First-principles data

compound, space group, functional, remark, formation energy referenced to the P1 phases of GeSbF5 and GeAsF5 [meV per atom]
Ge2SbAsF10, P1, LDA, doubtful: it includes the strain energy of another functional's geometry, 1.172